DFT results

PBEsol0 gives NaLaNiWO₆ [P2₁/m] a calculated largest energy gap near the Fermi level of 4.747 eV, a calculated HOMO-LUMO gap of 4.747 eV and a highest spin magnetic moment among all atomic sites of 1.734 μB.
HISS predicts that the (010) surface of Cs2AgVS4 [Fddd] (13.9 Å film) has a calculated energy band gap of 2.38 eV.
HISS predicts that the (0001) surface plane of Fr₂RbSb [P6₃/mmc] (film thickness 12.0 Å) has a calculated minimum direct band gap of 0.770 eV.
r2SCAN gives the Zr_{Mg} defect (site 1 of 2) in magnesium orthosilicate [P-3m1] (1 out of 8) a unit cell dimension a of 6.083 Å, a c of 4.745 Å, an average of the 6 shortest interatomic distances from the doping site of 2.298 Å and a relative change in volume per atom of 4.770 %.
HSE06 predicts that Na₃Ca₃AlP₄ [P6₃mc] has a calculated largest energy gap near the Fermi level of 1.908 eV and a calculated HOMO-LUMO gap of 1.908 eV.
HSE06 gives ordered Cd₀.₂₅Zn₀.₇₅Se₀.₅Te₀.₅ [R3m] a calculated minimum direct band gap of 1.461 eV.
r2SCAN predicts that V₃Ru₄Zn [R-3m] has a near-Fermi-level density of states (DOS, window half-width ≈ 0.2 eV) of 0.656 states/eV per atom.
HSE06 gives La2Au6Al [P-3m1] a calculated energy band gap of 0.00 eV.
r2SCAN+SOC gives the neutral v_{Ta} defect (14-fold site) in TiTa [P4/mmm] (32-atom supercell, Ti-rich conditions) a ΔEf of 2.21 eV.
GW (G0W0 from r2SCAN) predicts that the (100) surface of CaZrV2O8 [I-4m2] (7.0 Å film) has a calculated energy band gap of 5.65 eV.
r2SCAN predicts that Te substituting for S (next to 1 Hg and 3 Zn) in HgZnSSe [Cm] (1 in 9) has a unit cell dimension a of 7.091 Å, a lattice parameter b of 4.093 Å, a c of 20.59 Å, an average of the 4 shortest interatomic distances from the doping site of 2.687 Å and a relative change in volume per atom of 2.007 %.
PBEsol gives the (11-20) surface plane of Zr₂TiN [P6₃/mmc] (film thickness 4.8 Å) a WF of 3.25 eV.
HSE06 predicts that the (11-20) surface of LiBaInCl6 [P312] (6.6 Å film) has an average distance from each atom to its closest neighbor of 2.429 Å, a z_max − z_min of the slab's atomic positions of 6.188 Å and a minimum nearest-neighbour distance of 2.247 Å.
PBEsol gives the (100) surface plane of ruthenium diboride [Pmmn] (film thickness 4.3 Å) a near-Fermi-level density of states (DOS, window half-width ≈ 0.2 eV) of 0.421 states/eV per atom.
PBEsol predicts that Fe substituting for Co in CoPtO4 [I41md] (1 in 4) has a near-Fermi-level density of states (DOS, window half-width ≈ 0.4 eV) of 0.608 states/eV per atom, a spin polarisation of the electronic states near the Fermi level of -3.88 %, a total spin magnetic moment of the cell of 5.444 μB and a highest spin magnetic moment among all atomic sites of 1.437 μB.
BEEF-vdW predicts that the neutral v_{La} defect (site 1 of 3) in SrLa₃Au₄ [P4/mmm] (32 atoms per supercell) has a near-Fermi-level density of states (DOS, window half-width ≈ 0.4 eV) of 0.876 states/eV per atom.